At the HSE level, Pt2CoNiGa2 in P-1, no. 2 (remark: doubtful: it includes the strain energy of another functional's geometry) shows an energy of mixing from PtNiGa and PtCoGa in the C2/m structure of -26.38 meV/atom.
According to HSE, Pt4CoNi3Ga4 in P-1, no. 2 (remark: doubtful: it includes the strain energy of another functional's geometry) has an energy of mixing from PtNiGa and PtCoGa in the C2/m structure of -44.10 meV/atom.